DFT results

Mn5NiSn2N2 (I4/mmm)
functional: WC
net magnetic moment μ: 1.48 μB/atom